DFT results

## surface reaction CCHCHCO(ads) + O(ads) → CCCHCO(ads) + OH(ads) on Mo(110)
RPBE//rev-vdW-DF2 results
remark: not checked against measurements
reaction energy at infinite separation of the adsorbed species: 1.20 eV

## the reaction RuO(dmpd)* → Ru(dmpd)* + O* on Ru(10-15), dmpd: 2,4-dimethylpentadienyl
rev-vdW-DF2 results
remark: this method puts whole depositions too far uphill
reaction energy at infinite separation of the adsorbed species: -0.59 eV